First-principles data

transition-state theory on r2SCAN+rVV10 gives the ligand transfer F* + Al(CH3)3 → CH3* + AlF(CH3)2, which hands CH3 to a top Zr atom (originally bonded to 6 F) on β-ZrF4(-111) (1.80 nm² cell) (remark: this method missed its lab check on barriers; a higher saddle may lie on the way; a lower path may exist; the products lie above the transition state) a log10 of the rate in s⁻¹ at which a free site reacts over the barrier with the gas at 1 Torr, 250 °C of 4.1, a log10 of the rate in s⁻¹ at which a free site reacts over the barrier with the gas at 1 Torr, 350 °C of 3.4, a log10 of the rate coefficient in s⁻¹ for crossing the activation barrier from the adsorbed state, 150 °C of 8.9, a log10 of the rate coefficient in s⁻¹ for crossing the activation barrier from the adsorbed state, 250 °C of 9.6 and a log10 of the rate coefficient in s⁻¹ for crossing the activation barrier from the adsorbed state, 350 °C of 10.0. PBEsol predicts that Si diffusion along the coincidence interface of Rh(111) with N-terminated WC-type TaN(0001) (matched at 16:13 surface cells, rotated by 13.9°, TaN strained by 1.5% and 1.5%) (remark: the same calculation in r2SCAN missed its lab check; an idealized interface) has a substitutional Si energy relative to the most stable Si site there of 0.00 eV and an E(Si_Rh + V_Rh pair) − E(most stable Si state there) of 0.36 eV.